Computed values

amorphous SiO2 with 4.1 OH per nm², reaction O-H* + HfCl4 → O-HfCl3* + HCl at a full inhibitor layer of 1,3-dimethylimidazol-2-ylidene (bound by IMe + H* → C5H9N2*; 0.7 per nm²), 1.45 nm² cell, gas at 10 Pa by transition-state theory on r2SCAN+rVV10 (remark: not checked against measurements; one patch of a glass that a learned potential made; the slab has a lower form; with estimated vibrations) => Arrhenius activation energy of the reaction from the adsorbed state (250 °C) 0.83 eV, log10 of the prefactor of the reaction from the adsorbed state in s⁻¹ (250 °C) 13.1, log10 of the rate constant of the reaction from the adsorbed state in s⁻¹ (250 °C) 5.1, log10 of the reverse rate constant in s⁻¹ (250 °C) 9.7, Arrhenius activation energy of desorption of the gaseous product (250 °C) 0.31 eV, log10 of the prefactor of desorption of the gaseous product in s⁻¹ (250 °C) 15.6